Computed values

Si-terminated C54-TiSi₂(111) with one outermost-layer Si atom replaced by Ti, indexed with a < b < c, Ti off-site after relaxation; RPBE on rescaled rev-vdW-DF2 geometries (remark: the same calculation in rev-vdW-DF2 missed its lab check on pure metals; the clean surface is partly reconstructed); substitution energy (Ti taken from solid Ti, Si returned to solid Si): 0.85 eV; segregation energy (from the like site 4.4 Å deep, negative if this site is favored): 0.07 eV